With r2SCAN meta-GGA, we obtain for Ba3Ca2SnS6 (space group C2, monoclinic) a mean atomic volume of 28.7 Å^3/atom.